First-principles data

Compound	Symmetry	Theory	Theoretical energy band gap [eV]
AgRhS2	P2_1/m	HSE06	1.6